r2SCAN+rVV10 gives CuHg3GaTe5 in C2221 an elastic shear modulus of 17 GPa and an E of 44 GPa.
r2SCAN meta-GGA predicts that double perovskite Ba2ScSbO6 has an elastic shear modulus of 101 GPa and an E of 248 GPa.
r2SCAN meta-GGA predicts that Sn5O9 in P2/m has an elastic shear modulus of 68 GPa and an E of 173 GPa.
r2SCAN meta-GGA gives Ir2OsTe6 in Pnma an elastic shear modulus of 60 GPa and an E of 152 GPa.
r2SCAN+rVV10 predicts that TlGa13Te20 in R3 has an elastic shear modulus of 15 GPa and an E of 39 GPa.
r2SCAN meta-GGA gives wolframite-type ScTaO4 an elastic shear modulus of 79 GPa and an E of 209 GPa.
r2SCAN+rVV10 gives Hf2Si3 in I-4m2 an elastic shear modulus of 105 GPa and an E of 255 GPa.
r2SCAN meta-GGA predicts that Cs2CeO3 in Cmc2_1 has an elastic shear modulus of 14 GPa and an E of 37 GPa.
r2SCAN meta-GGA gives wurtzite MgTe in P6_3mc an elastic shear modulus of 13 GPa and an E of 35 GPa.
r2SCAN meta-GGA predicts that Mn5FeBi3Sb3 in R3 has an elastic shear modulus of 31 GPa and an E of 79 GPa.
r2SCAN meta-GGA gives CsKSb in R-3m an elastic shear modulus of 6 GPa and an E of 16 GPa.
r2SCAN meta-GGA gives LiGa6Si in R-3m an elastic shear modulus of 47 GPa and an E of 113 GPa.
r2SCAN meta-GGA gives Ca2Al2O5 in Ima2 an elastic shear modulus of 86 GPa and an E of 217 GPa.
r2SCAN meta-GGA gives Ba2LaGaTe3Se2 in Ima2 an elastic shear modulus of 20 GPa and an E of 51 GPa.
r2SCAN+rVV10 gives Tb7HfS12 in Pnnm an elastic shear modulus of 47 GPa and an E of 119 GPa.
r2SCAN meta-GGA gives Ca2Ir3In in R-3m an elastic shear modulus of 45 GPa and an E of 121 GPa.
r2SCAN+U predicts that CrIr2V3O12 in Cmm2 has an elastic shear modulus of 114 GPa and an E of 299 GPa.
r2SCAN meta-GGA gives LaAcAl2O6 in Fm-3m an elastic shear modulus of 139 GPa and an E of 341 GPa.
r2SCAN meta-GGA gives ZrTc2 in P63/mmc an elastic shear modulus of 34 GPa and an E of 98 GPa.
r2SCAN meta-GGA predicts that ScZr3N4 in Pm-3m has an elastic shear modulus of 172 GPa and an E of 420 GPa.
r2SCAN+rVV10 gives Cd4SbP3 in P2_1 an elastic shear modulus of 28 GPa and an E of 73 GPa.
r2SCAN+rVV10 gives SrPo in Fm-3m an elastic shear modulus of 21 GPa and an E of 51 GPa.
GGA-PBEsol predicts that Mg13GeO12 in R-3m has an elastic shear modulus of 108 GPa and an E of 258 GPa.
r2SCAN meta-GGA gives Li2MgHfNb2W3O18 in P3 an elastic shear modulus of 57 GPa and an E of 145 GPa.
r2SCAN meta-GGA gives SnBiAsTe in R3m an elastic shear modulus of 21 GPa and an E of 52 GPa.
r2SCAN+rVV10 gives Pb2TeI2 in R-3m an elastic shear modulus of 10 GPa and an E of 27 GPa.
r2SCAN meta-GGA predicts that HfAl2 in Fd-3m has an elastic shear modulus of 107 GPa and an E of 250 GPa.
r2SCAN meta-GGA gives PaC in Fm-3m an elastic shear modulus of 85 GPa and an E of 220 GPa.
r2SCAN+rVV10 gives LiRaN in P2_13 an elastic shear modulus of 23 GPa and an E of 58 GPa.
r2SCAN meta-GGA gives RbBaSb in P63/mmc an elastic shear modulus of 15 GPa and an E of 37 GPa.
r2SCAN meta-GGA predicts that Sc2ZrN3 in I4/mmm has an elastic shear modulus of 177 GPa and an E of 423 GPa.
r2SCAN+U gives Sr2CuO2F2 in I4/mmm an elastic shear modulus of 52 GPa and an E of 134 GPa.